First-principles data

Compound	Space group	Functional	Elastic constant C44 [GPa]	Poisson's ratio (Hill average)	Longitudinal speed of sound in a polycrystal [km/s]	Transverse speed of sound in a polycrystal [km/s]	Elastic Debye temperature [K]
Ti2RuCu	P4/mmm	MACE-MPA-0 (machine-learned potential)	63.86	0.329	5.390	2.720	372.9